Simulation summary

Crystal	Space group	Theory	Remark	Result	experimental value
B2 thallium chloride	-	r²SCAN	-	bulk modulus 28 GPa	bulk modulus 24 GPa (adiabatic)
orthorhombic holmium cobaltite (HoCoO3)	Pnma	r²SCAN+U	4f levels left out	computed least direct gap 1.97 eV	-